Simulation summary

- ZnInAsTe (R3m), (11-20) surface, 8.6 Å film: DFT-r2SCAN computed E$_{gap}$ 1.4 eV